Formula & Symmetry & Case & Method & Remark & Result \\
\hline
GeO₂ with an amorphous structure & - & one NH3 molecule, most favorable site in one cell, center to nearest glass atom 2.54 Å before insertion, shortest contact after insertion 1.79 Å for H–O & r²SCAN on r²SCAN+rVV10 geometries & not checked against measurements; a learned potential made the glass & insertion energy (from the gas phase, negative when bound) -1.22 eV \\
shorted MIM capacitor with a wurtzite Al₀.₆₇Sc₀.₃₃N(0001) dielectric and Pt(111) electrodes & - & film 8 cation layers thick, zigzag-chain ordering of the rarer cation, fcc Pt coherently strained to the film, abrupt monodomain model, full Sc substitution of the outermost cation plane at the top interface, P pointing toward the bottom interface & PBEsol on r²SCAN+rVV10 geometries & not checked against measurements & out-of-plane internal field E_int in the film (positive if parallel to the polarization) -0.9 MV/cm \\
indium(III) phosphide (InP) & - & oxygen–phosphorus defect pair (OP–PIn), charge +3, C3v symmetry, local vibrational mode: the highest of 5 found about its light atoms, mainly a stretch of P-O & RPBE at r²SCAN's lattice & - & vibrational wavenumber in the harmonic approximation using a cell with 64 sites and a single k point 1023 cm^-1 \\
clean rutile-TiO₂(110) slab & - & Cl atom (in Cl3Ti; bonded to Ti, and to Ti of the surface; one of 2 alike) of the adsorbed product of the step TiCl4 → TiCl3* + Cl*, adsorbed at a surface density of 0.87 × 10¹⁴ per cm² & r²SCAN on r²SCAN+rVV10 geometries & the product may have lower forms & net Bader charge of the chlorine atom in the ground state -0.61 e; final-state partial charge on Cl from Bader analysis, including the charge of the core hole 0.04 e; extra electrons in the adsorbate's Bader volumes with the core hole relative to the ground state (overestimate of charge transfer) 0.27 \\
1T-HfS2 & P-3m1 & interstitial Ru & r²SCAN+rVV10 with HSE06 band edges & a lower state may be missing; a charge may not be stable & ZPL position for hole capture by a center of charge +1 1.47 eV; Franck-Condon shift d_FC for capture of a hole by a center of charge +1 0.32 eV; mean energy of the phonons coupled to hole capture by a centre of charge +1 35 meV; lower-bound Huang-Rhys factor for capture of a hole by the defect with charge +1 9.2; classical barrier ΔE_b for non-radiative hole capture in the +1 charge state 1.05 eV; full width at half maximum of the emission band at room temperature for hole capture at charge +1 0.32 eV \\
the aqueous cleavage of the Zr-O bond of Zr(OH)F2-OZr(OH)3 (a cluster model of ZrO2) by water & - & 3 further explicit waters, in pure water, hydrolysis & ωB97M-V/SMD//B3LYP-D4 & this method missed its lab check; the metal has fewer neighbors than in many solids, so may react far more easily than its film; the metal may hold too few waters; ωB97M-V's barriers on metals are below measured ones; forms with a further bridge, which can be much lower, were left out & ΔG‡(25 °C, largest rise from reactants or any earlier minimum) 53.0 kJ mol⁻¹; per-bond log10 TST rate (rate in s⁻¹) in water alone at T = 25 °C 3.5 \\
amorphous SiO₂ surface carrying 4.1 × 10¹⁴ OH/cm² & - & band of the Si-O stretch of O bonded to Hf and Si (mixed with the antisymmetric Hf-O stretch of O bonded to Hf and Si; the lower in wavenumber of 2 such; one mode per cell) at the reacting site after the step (O)2HfCl2* + H2O → (O)2HfCl(OH)* + HCl (earlier: HfCl4 binds at O-H and loses Cl as HCl, then the grafted group loses Cl as HCl to another O-H), 1.5 nm² supercell & r²SCAN+rVV10 & not checked against measurements; one small patch, and a learned potential made the glass; the product may have lower forms & IR intensity per cell from the dynamic dipole normal to the surface 66 km/mol \\
the reaction MoO2(acac)2* → MoO(acac)2* + O* on Mo(110) precovered with 1.1 acac per nm² & - & 1.75 nm² cell, acac: acetylacetonate & r²SCAN+rVV10//rev-vdW-DF2 & the same calculation in rev-vdW-DF2 missed its lab check on clean surfaces' barriers; the saddle has no imaginary mode on a rigid slab; the search may have missed a lower arrangement of the layer & E_TS − E(gas-phase reactant) -6.44 eV \\
monoclinic zirconium oxide & - & zirconium-site molybdenum (MoZr), charge +1, spin 1/2, about C1 symmetry, nucleus: Zr with 7 O at 2.03 to 2.28 Å, 3.32 Å from the atom with the most spin & DFT-HSE06 & - & site spin magnetisation (Voronoi-cell integration) 0.001 electrons; N_s↑ − N_s↓ in the atom's PAW sphere 0.001 electrons; d-projected spin magnetization within the atom's PAW sphere 0.001 electrons \\
orthorhombic (Pca2_1) Hf₀.₅Zr₀.₅O₂(001) ferroelectric capacitor with Ti-terminated TiN(111) electrodes at zero bias & - & 8 cation planes thick, ordered alloy, rock-salt TiN strained to fit the film, abrupt single-domain model, polarization counted from cubic fluorite, with Pt in place of the metal of the electrode's first plane at its top interface & LDA on r²SCAN+rVV10 geometries & not checked against measurements; an electrode reconstructed & change in mean electron barrier of both interfaces on polarization reversal (P_up − P_down) 0.34 eV; energy difference between the two polarisation directions (upward minus downward) -2.05 J/m2 \\
metallic rhodium (Rh) & Fm-3m, #225 & stretched along [111] with all other stress components relaxed to a constant 4 GPa hydrostatic pressure, stress and strain in excess of their hydrostatic values & RPBE & - & true stress at 1% tensile strain 4.38 GPa; true stress at 2.5% tensile strain 10.4 GPa; true stress at 5% tensile strain 18.8 GPa; true stress at 7.5% tensile strain 25.4 GPa \\
antipolar orthorhombic (Pbca) HfO2 with La on 3.12% of the cation sites and V on 3.12% of the cation sites & - & stress-free, one quasi-random Hf30LaVO64 cell & DFT (LDA) & not checked against measurements & smallest pseudocubic lattice constant 4.959 Å; intermediate pseudocubic lattice parameter 5.011 Å; longest cell edge in the pseudocubic setting 5.180 Å \\
bond scission of adsorbed Ni(PF₃)₂ that gives Ni(PF₃)* and PF₃* on the Al-terminated (100) surface of NiAl & - & - & optB88-vdW//rev-vdW-DF2 & this method puts whole depositions too far uphill & ΔE_rxn (species adsorbed separately) -1.32 eV \\
alpha-trisilicon tetranitride & P31c, #159 & manganese at an interstitial site (Mnᵢ) & DFT-r2SCAN & a lower state may be missing & m_loc(Mn), q = -3, PAW-sphere projection 2.14 Bohr magnetons \\
selenium-doped Si₃Ge (P-4m2) containing 7.5×10²⁰ cm⁻³ of substitutional Se_Si (2.08% of that sublattice) & - & ordered alloy, neutral dopants (periodic supercell), site neighbored by 2 Si and 2 Ge, pristine r2SCAN lattice, site symmetry mm2, spin-orbit coupling excluded & DFT-r2SCAN & not checked against measurements; another form is close in energy, and other methods may prefer it; its carriers are neither clearly free nor bound & E_c(0.33 of Γ→Z) − E_CBM in the undoped host 0.189 eV; Δ(E_valley − E_CBM) on doping for the conduction valley at fraction 0.33 from Γ toward Z -0.186 eV \\
hafnium zirconate (HfZrO₄) & Pc, #7 & silicon–vacancy defect pair (SiHf–VO), on the O sublattice with 2 Hf and 1 Zr neighbours, average bond length 2.11 Å, total magnetization 1 μB for q = -1 and 0 μB for q = -2 & DFT-r2SCAN & it has rearranged away from the named sites; such barriers missed their lab check, and real ones can be far lower & classical e⁻ capture barrier (CCD curve crossing, q_initial = -1) 0.06 eV; non-radiative electron-capture barrier by Marcus theory, starting from charge state -1 0.05 eV \\